interfacial Cd occupying Ga or In lattice sites in the In₀.₂₅Ga₀.₇₅As/GaAs(001) heterostructure, 0.78×10¹⁴ atoms/cm² | r2SCAN meta-GGA | segregation energy from bulk GaAs: -0.16 eV | segregation energy from bulk In₀.₂₅Ga₀.₇₅As: 0.07 eV
VIr/GaSb(110) stack | r2SCAN with HSE06 band edges (remark: this method failed its lab check) | E_c − E_F at the interface: 0.44 eV | E_F − E_v at the interface: 0.10 eV
tetragonal AgInSe₂(103)/chalcopyrite MgGeAs₂(100) heterostructure | r2SCAN+rVV10 with HSE06 band edges | valence-band offset (film minus the substrate): -0.26 eV | conduction-band offset (film minus the substrate): -0.89 eV
cubic SrF₂(111) with a wolframite InNbO₄(010) overlayer | r2SCAN+rVV10 | ideal work of separation: 0.62 J/m2 | closest atomic contact across the interface: 2.17 Å | interface dipole potential step ΔV: 1.18 eV
cubic KZnF₃(110) with a β-PbF₂(110) overlayer | r2SCAN+rVV10 | ideal work of separation: 0.77 J/m2 | closest atomic contact across the interface: 2.03 Å | interface dipole potential step ΔV: -1.52 eV
YAu/AlGaN₂(000-1) stack | r2SCAN meta-GGA | interface energy per unit area: 0.50 J/m2
β-(AlₓIn₁₋ₓ)₂O₃ (x = 0.75)/β-Ga₂O₃ heterojunction, pseudomorphic on β-Al₁.₅In₀.₅O₃(001) | a dielectric-dependent hybrid+SOC | conduction-band offset (second layer minus the first layer): -0.811 eV | calculated band gap of the first layer: 6.105 eV | calculated band gap of the second layer: 5.037 eV
Ag(001)/SrHfO₃(001) interface | r2SCAN+rVV10 with HSE06 band edges | E_c − E_F at the interface: 2.39 eV
a-Ta₀.₈Ba₀.₂O₂.₂/4H-SiC heterojunction | r2SCAN with hybrid band edges (remark: a learned potential made the glass) | valence band offset (VBO, hole barrier): 2.239 eV
Cr(110)/corundum-structured Al₂O₃(01−12) interface | r2SCAN+rVV10 with HSE06 band edges | E_c − E_F at the interface: 3.76 eV
cubic CdSe(110)/cubic CdF₂(110) heterostructure | r2SCAN+rVV10 with HSE06 band edges | valence-band offset (film minus the substrate): 3.63 eV | conduction-band offset (film minus the substrate): -0.20 eV
In(101)/HfSiO₄(101) interface | r2SCAN+rVV10 | interfacial separation: 2.50 Å